Computed values

BEEF-vdW run on Mn3Al2Si3O12 garnet finished: calculated lowest direct bandgap = 2.72 eV